Simulation summary

monoclinic Sc8As4Se3 in C2/m, no. 12, (010) face
functional: DFT-r2SCAN
E_surf: 0.7 J m⁻²

trigonal Mn2CaAs2 in P-3m1, no. 164, (10-12) face
functional: DFT-r2SCAN
E_surf: 1.0 J m⁻²

orthorhombic Rb2SeS2 in Cmc21, no. 36
functional: r2SCAN's bands fitted to HSE06's (with spin-orbit coupling)
bandgap of the input band structure (HSE06 with SOC): 2.06 eV

wurtzite-stannite MgCu2SiSe4
functional: DFT-r2SCAN
magnetization M: 0.0 μB/atom

tetragonal WZr4N4 in I4/m, no. 87, (001) face
functional: DFT-r2SCAN
work function Φ: 2.9 eV

TaNbO4 in I41, (100) surface
functional: DFT-r2SCAN
E_surf: 1.3 J m⁻²

tetragonal In4MgSc3 in I4/mmm, no. 139
functional: r2SCAN+rVV10, with independent particles
film extinction coefficient at 248 nm: 2.96
index of refraction of the film at 248 nm: 1.66

hexagonal CuZr5Sb3 in P63/mcm, no. 193
functional: DFT-r2SCAN
magnetization M: 0.0 μB/atom

tetragonal GaBe2CuSe4 in I-4, no. 82, temperature: 300
functional: DFT-HSE06
lattice thermal conductivity (LTC) along the highest-LTC direction, HSE06-BTE, 300 K: 14.37 W/m-K
orientation-averaged phonon thermal conductivity at 300 K excluding phonon-isotope scattering (BTE with the HSE06 hybrid functional): 14.72 W/m-K
HSE06 four-phonon scattering fraction for heat-carrying modes at 300 K: 8.8 %
MFP below which phonons contribute 50% of κ_lat at 300 K (HSE06, BTE): 263.9 nm
lattice contribution to the a-axis thermal conductivity at 300 K (HSE06 + BTE): 14.37 W/m-K
κ_L along b at 300 K (BTE, HSE06): 14.37 W/m-K

rhombohedral Al3ZnMg2 in R-3m, no. 166
functional: DFT-r2SCAN
magnetization M: 0.0 μB/atom

wurtzite HgTe
functional: r2SCAN+rVV10
magnetization M: 0.0 μB/atom

skutterudite Ir2Sn3S3
functional: phonons at Γ and the response to a field (r2SCAN)
static permittivity entered in the AMSET transport calculation: 18.1
effective PO phonon energy ħω_PO: 23 meV